- Ti2Hf2MoC5 (space group R-3m), vanadium substituting for hafnium, 1 out of 8: r²SCAN substitution energy E_sub 1.43 eV
- Hf3Te (space group P1), phosphorus substituting for tellurium, 1 out of 8: r²SCAN substitution energy E_sub -1.65 eV
- Mg3CdS4 (space group P-43m), Cl substituting for S, 1 in 16: GGA-PBEsol substitution energy E_sub 1.13 eV
- MgTiPdIn (space group P4mm), germanium substituting for indium, 1 out of 8: vdW-DF-C09 (remark: doubtful: it includes the strain energy of another functional's geometry) substitution energy E_sub -0.22 eV
- Se2Cl (space group C2/m), Te substituting for Se (3-fold site), 1 in 24: HSE06+D3(BJ) (remark: doubtful: it includes the strain energy of another functional's geometry) substitution energy E_sub -0.23 eV
- RuCo2PtAl4 (space group C2/m), Ni substituting for Co, 1 in 8: PET-OMat-S (machine-learned potential) substitution energy E_sub -0.09 eV
- Sc4InAlN6 (space group P2/m), lead substituting for aluminum, 1 out of 4: PET-OMat-S (machine-learned potential) substitution energy E_sub 4.99 eV
- stannite Cu2HgGeS4 (space group I-42m), Br substituting for S, 1 in 16: HSE (remark: doubtful: it includes the strain energy of another functional's geometry) substitution energy E_sub 1.27 eV
- Cu3SbS4 (space group Pmn21), Bi substituting for S (site 3 of 3), 1 in 16: r²SCAN+D4+SOC (remark: doubtful: it includes the strain energy of another functional's geometry) substitution energy E_sub 1.62 eV
- beta-Lu2Si2O7, barium substituting for lutetium, 1 out of 6: MS0 (remark: doubtful: it includes the strain energy of another functional's geometry) substitution energy E_sub 4.40 eV
- LaScBi2O6 (space group R3), cadmium substituting for bismuth (site 2 of 2), 1 out of 6: r²SCAN+D3(BJ)-ATM substitution energy E_sub 1.02 eV
- AgCu5P (space group P4/mmm), Te substituting for P, 1 in 4: r²SCAN+D3(BJ)-ATM substitution energy E_sub 1.53 eV
- SrZnO2 (space group P3_121), nitrogen substituting for oxygen, 1 out of 18: r²SCAN substitution energy E_sub 4.93 eV
- Hf2Zr3Sb3 (space group P6_3/mcm), niobium substituting for hafnium, 1 out of 8: MS1 (remark: doubtful: it includes the strain energy of another functional's geometry) substitution energy E_sub 0.29 eV
- Ga4TeS3 (space group P3m1), As substituting for Te, 1 in 4: DFT-LDA (remark: doubtful: it includes the strain energy of another functional's geometry) substitution energy E_sub 0.13 eV
- Bi8Se3 (space group C2/m), phosphorus substituting for selenium (6-fold site), 1 out of 9: r²SCAN+D3(BJ) (remark: doubtful) substitution energy E_sub 0.97 eV
- Cd2GeAs4 (space group Pnma), Cu substituting for Cd, 1 in 8: HSE (remark: doubtful: it includes the strain energy of another functional's geometry) substitution energy E_sub 0.83 eV
- KF (space group Pm-3m), Br substituting for F, 1 in 16: TM substitution energy E_sub 3.02 eV
- ilmenite NiTiO3 (space group R-3), bismuth substituting for titanium, 1 out of 8: MS1 (remark: not the ground state; doubtful: it includes the strain energy of another functional's geometry) substitution energy E_sub 8.01 eV
- Fe6Co5Pd (space group P-3m1), manganese substituting for cobalt (site 3 of 3), 1 out of 15: r²SCAN substitution energy E_sub 0.71 eV
- β-Ti3Au, palladium substituting for titanium, 1 out of 24: r²SCAN substitution energy E_sub -0.37 eV
- Nb6VAl (space group Pm-3), hafnium substituting for vanadium, 1 out of 4: PET-OMat-S (machine-learned potential) substitution energy E_sub 0.21 eV
- 2H-MoSe2 (space group P6_3/mmc), germanium substituting for molybdenum, 1 out of 8: r²SCAN+D3(BJ) substitution energy E_sub 4.62 eV
- SrPt2B (space group P3_212), nitrogen substituting for boron, 1 out of 9: r²SCAN substitution energy E_sub 1.56 eV